Simulation summary

- reaction Mo(CH2CHCH2)Cp(CO)2* → Mo(cyclo[CCHCHCHCH])(CH2CHCH2)(CO)2* + H* on Mo(321) precovered with 6.6 CO per nm², A = 1.67 nm²: harmonic transition-state theory on rev-vdW-DF2 (remark: this method missed its lab check on clean surfaces' barriers; the barrier may be far too high, as the path may not begin at the reactant's lowest pose; the barrier may be too low, as DFT didn't follow the whole path; any barrier to entering the layer is left out; may be too fast, as any rise to the separated fragments isn't counted) log10 of the reactive sticking coefficient at 300 °C, neglecting site blocking by the layer 0.0
- reaction Ru(C2H5)Cp(CO)2* → RuCp(CO)2* + C2H5* on Ru(10-15) precovered with 8.9 CO per nm², A = 1.69 nm²: harmonic transition-state theory on r²SCAN+rVV10//rev-vdW-DF2 (remark: the same calculation in rev-vdW-DF2 missed its lab check on clean surfaces' barriers; the barrier may be far too high, as the path may not begin at the reactant's lowest pose; any barrier to entering the layer is left out; may be too fast, as any rise to the separated fragments isn't counted) log10 of the reactive sticking coefficient at 300 °C, neglecting site blocking by the layer 0.0
- reaction CoCp2* → Co(Cp)* + (Cp)* on Co/Si-terminated CoSi(100) precovered with 6.4 Cl per nm², A = 1.56 nm²: harmonic transition-state theory on RPBE//rev-vdW-DF2 (remark: any barrier to entering the layer is left out; DFT didn't follow the whole path; may be too fast, as any rise to the separated fragments isn't counted) log10 of the reactive sticking coefficient at 300 °C, neglecting site blocking by the layer -23.5
- reaction Rh(cod)(Cp)* → Rh(Cp)* + cod* on Rh(111) precovered with 5.1 H per nm², 1.57 nm² cell, cod: 1,5-cyclooctadiene: harmonic transition-state theory on rev-vdW-DF2 (remark: this method missed its lab check on clean surfaces' barriers; any barrier to entering the layer is left out; DFT didn't follow the whole path; may be too fast, as any rise to the separated fragments isn't counted) log10 of the reactive sticking coefficient at 300 °C, neglecting site blocking by the layer -4.3
- surface reaction AlH(CH3)2_ad → Al(CH3)2_ad + H_ad on Al-terminated Al3Ta(110) in the presence of 5.7 coadsorbed I per nm², A = 1.4 nm²: harmonic transition-state theory on r²SCAN+rVV10//rev-vdW-DF2 (remark: the same calculation in rev-vdW-DF2 missed its lab check on clean surfaces' barriers; any barrier to entering the layer is left out) log10 of the reactive sticking coefficient at 300 °C, neglecting site blocking by the layer 0.0
- reaction Co(iPr-dad)2* → Co(iPr-dad)* + iPr-dad* on Si-terminated CoSi2(111) precovered with 6.1 H per nm², 1.49 nm² cell, iPr-dad: 1,4-diisopropyl-1,4-diazabutadiene: harmonic transition-state theory on rev-vdW-DF2 (remark: this method missed its lab check on clean surfaces' barriers; a structure isn't fully relaxed; any barrier to entering the layer is left out; may be too fast, as any rise to the separated fragments isn't counted) log10 of the reactive sticking coefficient at 300 °C, neglecting site blocking by the layer -6.6
- conversion of adsorbed N2H4 to 2 NH2 adsorbates on acac/Ir(211) at a surface ligand density of 1.6 nm⁻², 1.82 nm² cell, acac: acetylacetonate: harmonic transition-state theory on RPBE//rev-vdW-DF2 (remark: the layer has a lower arrangement that the search missed; the layer rearranges into a higher form than its reference, and a lower one may exist; the search may have missed a lower arrangement of the layer; any barrier to entering the layer is left out) log10 of the reactive sticking coefficient at 300 °C, neglecting site blocking by the layer 0.0
- reaction Ti(CH3CH(CH3)O)4* → Ti(CH3CH(CH3)O)3(CH3C(CH3)O)* + H* on Si-terminated C54-TiSi2(111) precovered with 17.6 Ti per nm², A = 1.82 nm²: harmonic transition-state theory on rev-vdW-DF2 (remark: this method missed its lab check on clean surfaces' barriers; the surface itself rearranges; only an estimate, as no saddle converged; may be too fast, as any rise to the separated fragments isn't counted) log10 of the reactive sticking coefficient at 300 °C 0.0
- elementary step Si2H6* → SiH3SiH2* + H* on Mo3Si(110) (Si termination) with N(CH3)2 pre-adsorbed at 3.7 per nm², A = 1.35 nm²: harmonic transition-state theory on RPBE//rev-vdW-DF2 (remark: the saddle has no imaginary mode on a rigid slab; the layer rearranges into a higher form than its reference, and a lower one may exist; the search may have missed a lower arrangement of the layer) log10 of the reactive sticking coefficient at 300 °C, neglecting site blocking by the layer -3.7
- elementary step WCl5* → WCl4* + Cl* on the Si termination of tetragonal WSi2(112) at 18.5 nm⁻² W precoverage, A = 1.24 nm²: harmonic transition-state theory on optB88-vdW//rev-vdW-DF2 (remark: the same calculation in rev-vdW-DF2 missed its lab check on clean surfaces' barriers; the layer is metastable; the saddle is mainly another motion than the bond's breaking; may be too fast, as any rise to the separated fragments isn't counted; further bonds break past the saddle) log10 of the reactive sticking coefficient at 300 °C 0.0
- SiH3CH3* dissociation to SiH2CH3* + H* on the Ni/Si termination of NiSi(111), EtCp-precovered at 1.9 nm⁻², A = 1.54 nm²: harmonic transition-state theory on optB88-vdW//rev-vdW-DF2 (remark: the same calculation in rev-vdW-DF2 missed its lab check on clean surfaces' barriers; any barrier to entering the layer is left out; no saddle was found on the path) log10 of the reactive sticking coefficient at 300 °C, neglecting site blocking by the layer -0.4
- fragmentation of surface-bound SiH3N(CH3)2 into N(CH3)2 and SiH3 adsorbates on Si-terminated TaSi2(10-12) after preadsorption of 17.7 × 10¹⁴ Ta atoms/cm², A = 1.53 nm²: harmonic transition-state theory on optB88-vdW//rev-vdW-DF2 (remark: the same calculation in rev-vdW-DF2 missed its lab check on clean surfaces' barriers; the layer has a lower arrangement that the search missed; may be too fast, as any rise to the separated fragments isn't counted; further bonds break past the saddle) log10 of the reactive sticking coefficient at 300 °C 0.0
- the reaction AlCl3* → AlCl2* + Cl* on Al/Sc-terminated Al3Sc(111) precovered with 16.4 Al per nm², 1.16 nm² cell: harmonic transition-state theory on optB88-vdW//rev-vdW-DF2 (remark: the same calculation in rev-vdW-DF2 missed its lab check on clean surfaces' barriers; the surface itself rearranges; may be too fast, as any rise to the separated fragments isn't counted; further bonds break past the saddle) log10 of the reactive sticking coefficient at 300 °C 0.0